At the r2SCAN meta-GGA level, an In atom (bonded to 6 O at 2.17 to 2.30 Å) in amorphous In-Ga-Zn-O (In:Ga:Zn = 3:1:1) (defect-free, quenched sample 2) (remark: such values missed their lab check, which had only other elements; a learned potential made the glass; the sign means little, as η is near 1) shows a C_Q (e²qQ/h) of ¹¹⁵In of 105 MHz and a quadrupolar asymmetry parameter η_Q of 0.92.